DFT results

Calculations on Sb substituting for Ge (site 2 of 3) in Sn3Si4Ge7 (space group R3) (1 in 14) with r²SCAN+SOC (remark: doubtful: the k-mesh, or the interpolation on it, may be too coarse) yield a ΔE_sub of 0.77 eV.
With N12, we obtain for Na substituting for Ti in D019 Ti3In (space group P63/mmc) (1 in 18) a ΔE_sub of 2.09 eV.
Calculations on Te substituting for P (site 5 of 8) in In5Ga3P8 (space group Cm) (1 in 24) with PET-MAD-S 1.6+D3(BJ) (machine-learned potential) yield a ΔE_sub of 0.36 eV.
With DFT (r2SCAN), we obtain for a mercury dopant on an aluminum site in hexagonal AlMg₆Zn (space group P6̄m2, No. 187) (1 in 6) a ΔE_sub of -0.72 eV.
Calculations on a lead dopant on a silver site (3-fold site) in monoclinic Ag₃F₇Si (space group Cm, No. 8) (1 in 9) with hybrid DFT (HSE06) (remark: doubtful: it includes the strain energy of another functional's geometry) yield a ΔE_sub of -0.96 eV.
Calculations on Cl substituting for O (site 2 of 2) in Y3VO6 (space group R-3) (1 in 24) with r²SCAN+D3(BJ)-ATM (remark: doubtful: it includes the strain energy of another functional's geometry) yield a ΔE_sub of 2.79 eV.
With vdW-DF3-opt2, we obtain for a tin dopant on a scandium site in NaCl-type scandium monosulphide (1 in 16) (remark: doubtful: it includes the strain energy of another functional's geometry) a ΔE_sub of 4.35 eV.
With DFT (LDA), we obtain for Sb substituting for N (site 3 of 3) in In3Ga2N5 (space group Imm2) (1 in 15) (remark: doubtful: it includes the strain energy of another functional's geometry) a ΔE_sub of 3.84 eV.
Calculations on Pt substituting for Si (site 3 of 3) in Mg9Si5 (space group P63/m) (1 in 10) with MACE-MPA-0 (machine-learned potential) yield a ΔE_sub of -2.12 eV.
With DFT (r2SCAN), we obtain for an oxygen dopant on a nitrogen site in orthorhombic CCr₃N (space group Cmcm, No. 63) (1 in 6) a ΔE_sub of -1.21 eV.
Calculations on a palladium dopant on a platinum site in hexagonal Mg₂Pt₃Sc₃ (space group P6₃/mcm, No. 193) (1 in 12) with DFT-PBEsol yield a ΔE_sub of 0.73 eV.
Calculations on a zinc dopant on a platinum site (5-fold site) in triclinic Ga₇Pt₄Sr₃ (space group P1̄, No. 2) (1 in 8) with PET-OMat-S (machine-learned potential) yield a ΔE_sub of 1.44 eV.
Calculations on an aluminum dopant on a germanium site in monoclinic Ag₂GeIn₂Se₆ (space group Cc, No. 9) (1 in 4) with DFT (r2SCAN) yield a ΔE_sub of -0.87 eV.
With r²SCAN+rVV10, we obtain for Al substituting for Ge in PdGeSe3 (space group C2/m) (1 in 6) a ΔE_sub of -0.84 eV.
With MACE-MPA-0 (machine-learned potential), we obtain for Zr substituting for Ti in TiNbCo6 (space group Fm-3m) (1 in 4) a ΔE_sub of 0.50 eV.
Calculations on a silver dopant on a copper site (site 1 of 2) in monoclinic Cu₂FrRbTe₂ (space group Cm, No. 8) (1 in 12) with r²SCAN+rVV10 (remark: doubtful: it includes the strain energy of another functional's geometry) yield a ΔE_sub of 0.09 eV.